First-principles data

Q: What does PET-OMat-S (machine-learned potential) give for Ag₇Au₂Cu in #6 (remark: doubtful: the cell and its end members may not have kept one structure)?
A: The mixing enthalpy with respect to P2/m Ag₉Cu and P2/m Au₉Cu is -33.31 meV per atom.